Simulation summary

DFT-r2SCAN run on α-Al4SiC4, +0.75% (0001) biaxial strain finished: lowest optical phonon at the zone centre (negative if imaginary) = 84.68 cm⁻¹
SevenNet-l3i5 (machine-learned potential) run on Cu8Ga [I4/mmm] finished: lowest optical phonon at the zone centre (negative if imaginary) = 124.5 cm⁻¹
vdW-DF3-opt1 run on TaS2 [R-3m] finished: lowest optical phonon at the zone centre (negative if imaginary) = 221.2 cm⁻¹
rVV10 run on monoclinic VPb2Br6 [#12], with the lattice vectors of VPb2I6 finished: lowest optical phonon at the zone centre (negative if imaginary) = 13.95 cm⁻¹
DFT-PBEsol run on fluorite-type nickel disilicide finished: lowest optical phonon at the zone centre (negative if imaginary) = 309.6 cm⁻¹, electron-phonon coupling constant λ = 0.269, electrons' mean free path at 300 K = 13.49 nm
DFT-HSE06 run on tetragonal VNiGa2 [#123] finished: lowest optical phonon at the zone centre (negative if imaginary) = 141.4 cm⁻¹
DFT (LDA) run on orthorhombic Ba2SrCa [#47] finished: lowest optical phonon at the zone centre (negative if imaginary) = 45.88 cm⁻¹
PET-OMAD-S (machine-learned potential) run on Sr4GeS5 [I4/mmm] finished: lowest optical phonon at the zone centre (negative if imaginary) = -168.1 cm⁻¹